Computed values

Within r²SCAN+D3(BJ), the S_i^× defect in ordered InSe0.5S0.5 (space group P63mc, #186) (48-site supercell) is found to have a largest displacement of a host atom of 1.392 angstrom.